K2CeMgTe4 (P2/m)
functional: r²SCAN+rVV10
band centre from the valence band top (filled shells, Te 5s): -9.78 eV
electrons per atom (filled shells, Te 5p): 4.9
band centre from the valence band top (filled shells, Te 5p): -1.32 eV

SrAg2GeSe2S2 (C2)
functional: r2SCAN
band centre from the valence band top (filled shells, Se 4p): -3.63 eV
electrons per atom (filled shells, S 3p): 4.9
band centre from the valence band top (filled shells, S 3p): -3.88 eV

Rb3Ac2ScTe6 (C2/m)
functional: r²SCAN+rVV10
band centre from the valence band top (filled shells, Ac 5f): -2.13 eV
electrons per atom (filled shells, Te 5s): 1.7
band centre from the valence band top (filled shells, Te 5s): -9.66 eV
electrons per atom (filled shells, Te 5p): 4.8
band centre from the valence band top (filled shells, Te 5p): -1.31 eV

Cu2CrSiS4 (I-42m)
functional: r2SCAN
band centre from the valence band top (filled shells, S 3p): -4.59 eV

Ba3Ge2P4 (C2/c)
functional: r²SCAN+rVV10
band centre from the valence band top (filled shells, P 3p): -1.85 eV

Tl3Cu3V2S8 (C2)
functional: r2SCAN
band centre from the valence band top (filled shells, V 3d): -2.89 eV
electrons per atom (filled shells, S 3p): 4.6
band centre from the valence band top (filled shells, S 3p): -3.04 eV

CsTlTe (C2/m)
functional: r²SCAN+rVV10
band centre from the valence band top (filled shells, Te 5s): -10.02 eV
electrons per atom (filled shells, Te 5p): 4.7
band centre from the valence band top (filled shells, Te 5p): -1.27 eV

TlZnInBr4 (P21/m)
functional: r²SCAN+rVV10
band centre from the valence band top (filled shells, In 5s): -2.05 eV
electrons per atom (filled shells, In 5p): 0.8
electrons per atom (filled shells, Br 4p): 5.5
band centre from the valence band top (filled shells, Br 4p): -2.08 eV

K3SnBr6 (R-3)
functional: r²SCAN+rVV10
band centre from the valence band top (filled shells, Br 4p): -2.33 eV

Ba4Ag4Si2Te9 (Pbam)
functional: r²SCAN+rVV10
band centre from the valence band top (filled shells, Te 5s): -11.11 eV
electrons per atom (filled shells, Te 5p): 4.9
band centre from the valence band top (filled shells, Te 5p): -2.53 eV

RbLiUSe3 (Cmcm)
functional: r²SCAN+rVV10
band centre from the valence band top (filled shells, Se 4p): -2.25 eV

K2EuGeSe5 (P21/c)
functional: r²SCAN+rVV10
band centre from the valence band top (filled shells, Ge 4s): -10.92 eV
electrons per atom (filled shells, Ge 4p): 2.3
electrons per atom (filled shells, Se 4p): 4.6
band centre from the valence band top (filled shells, Se 4p): -3.64 eV

MnIn2VCl6 (P-1)
functional: r²SCAN+U
band centre from the valence band top (filled shells, V 3d): -0.95 eV
electrons per atom (filled shells, Cl 3p): 5.6
band centre from the valence band top (filled shells, Cl 3p): -3.53 eV

GeTeSe (P1)
functional: r²SCAN+rVV10
band centre from the valence band top (filled shells, Te 5p): -2.63 eV
electrons per atom (filled shells, Se 4p): 4.4
band centre from the valence band top (filled shells, Se 4p): -3.00 eV

KCu2Sc3Se6 (C2/m)
functional: r2SCAN
band centre from the valence band top (filled shells, Se 4p): -2.94 eV

TlCuMnSe2 (I-4m2)
functional: r2SCAN
band centre from the valence band top (filled shells, Mn 3d): -2.72 eV
electrons per atom (filled shells, Se 4p): 4.8
band centre from the valence band top (filled shells, Se 4p): -3.13 eV

AgIn3Te4 (P-4m2)
functional: r²SCAN+rVV10
band centre from the valence band top (filled shells, Te 5s): -11.21 eV
electrons per atom (filled shells, Te 5p): 4.4
band centre from the valence band top (filled shells, Te 5p): -2.61 eV

CsBa2YI8 (P2/m)
functional: r²SCAN+rVV10
band centre from the valence band top (filled shells, I 5p): -1.37 eV

C8H2Br4S2 (C2/c)
functional: r²SCAN+rVV10
band centre from the valence band top (filled shells, Br 4p): -3.19 eV

Li2HgGa2I6 (P-1)
functional: r²SCAN+rVV10
band centre from the valence band top (filled shells, I 5p): -1.81 eV

Ga3AsTe2Se (Cm)
functional: r²SCAN+rVV10
band centre from the valence band top (filled shells, As 4p): -3.27 eV
electrons per atom (filled shells, Te 5s): 1.7
band centre from the valence band top (filled shells, Te 5s): -11.21 eV
electrons per atom (filled shells, Te 5p): 4.1
band centre from the valence band top (filled shells, Te 5p): -2.85 eV
electrons per atom (filled shells, Se 4p): 4.5

Rb2SnSe2S (P-1)
functional: r²SCAN+rVV10
band centre from the valence band top (filled shells, Se 4p): -0.86 eV
electrons per atom (filled shells, S 3p): 4.8
band centre from the valence band top (filled shells, S 3p): -2.04 eV

Cs2CeCl8 (C2/m)
functional: r²SCAN+rVV10
band centre from the valence band top (filled shells, Cl 3p): -1.25 eV

CsTl3Te2 (Immm)
functional: r²SCAN+rVV10
band centre from the valence band top (filled shells, Te 5s): -10.61 eV
electrons per atom (filled shells, Te 5p): 4.5
band centre from the valence band top (filled shells, Te 5p): -1.87 eV